With DFT-HSE06, we obtain for the (001) surface of La2CuS4 (P21/c) (ending in S over S and La, from the bulk band edges) an electron affinity χ of 3.01 eV.